crystal & symmetry & theory & remark & energy of mixing from La2Ag2O5 and Pr2Ag2O5 in the C2/m structure [meV/atom] \\
\hline
LaPrAg₂O₅ & Cm, monoclinic & r2SCAN+SOC & doubtful: it includes the strain energy of another functional's geometry & 5.283 \\